First-principles data

Compound & Space group & Case & Functional & Remark & Result \\
\hline
(0001) Zr3O surface & P6322 & - & DFT (r2SCAN) & - & surface energy 1.86 J/m² \\
Sc2Ti2O7 & C2/m & - & r2SCAN, quasi-harmonic to first order & - & mean linear thermal expansion at 300 K by r2SCAN 2.6 10⁻⁶/K; mean linear thermal expansion from 300 to 1000 K by r2SCAN 4.0 10⁻⁶/K; mean Grüneisen parameter at 300 K by r2SCAN 0.48; thermal pressure coefficient at 300 K by r2SCAN 1.12 MPa/K \\
ZnGa2GeN4 & Pmn21 & - & DFT (r2SCAN) & - & density 6.07 g/cm³; energy above competing phases -1 meV/atom; cohesive energy 4.24 eV/atom \\
Ba3Fe3Ge2NbO14 & P321 & - & hybrid DFT (HSE06) & - & calculated least direct gap 4.26 eV; density 5.03 g/cm³; energy above competing phases -6 meV/atom \\
Sc2NiSi3 & Fmmm & - & DFT (r2SCAN) & - & calculated band gap 0.00 eV \\
CsCuPdS5 & P21/m & - & r2SCAN+rVV10 & - & hole mass in the lightest direction 0.64 mₑ; hole mass in the heaviest direction 6.58 mₑ; density-of-states mass of the holes 2.75 mₑ; holes' distance to the next band at their edge 0.14 eV; holes' least distance to the next band, among the states near their edge 0.00 eV; distance from the holes' edge to the other spin's 0.00 eV \\
(0001) Ta2AlC MAX phase surface & P63/mmc & - & DFT (r2SCAN) & on the Al side of (0001), nearest to Al & barrier to splitting adsorbed H2O in r2SCAN 0.32 eV; transition-state energy for splitting H2O in r2SCAN -0.541 eV \\
CuRu2O6 & P321 & neutral oxygen vacancy defect (Vac_O), O-rich & DFT (r2SCAN) & - & defect formation energy 2.46 eV \\
La4Pt3Te & Cmcm & - & r2SCAN+rVV10 & - & energy of formation -1.33 eV per atom \\
Cd4BeTe5 & R3m & - & DFT (r2SCAN) & - & net moment 0.00 μB per atom \\
Ba3Sc2F12 & P4/mbm & - & an estimate of Ce³⁺'s light (r2SCAN+U ΔSCF and a learned potential's force constants) & - & estimated Stokes shift of Ce³⁺ 0.14 eV; estimated width of each of Ce³⁺'s two emission bands at 300 K 151 meV \\
TiWB & Cmcm & (010) surface & RPA, on RPBE's structures & - & adsorption energy of CO in the RPA -2.98 eV \\
CdIn2GeN4 & I-42m & - & r2SCANh & - & volume 14.2 Å³ per atom \\
Mg2ZnO3 & P-3m1 & oxygen self-interstitial (O_i) & r2SCAN, against HSE06's band edges & - & defect's donor level, below the conduction-band bottom 4.01 eV; defect's acceptor level, above the valence-band top 3.97 eV; defect's deepest level, from the nearer band edge 1.00 eV \\
ZnHfN2 & P3m1 & - & hybrid DFT (HSE06) & - & calculated least direct gap 3.77 eV; calculated band gap with spin-orbit coupling 3.32 eV \\
ZrMoO4 & P2/c & - & hybrid DFT (HSE06) & - & calculated least direct gap 1.66 eV \\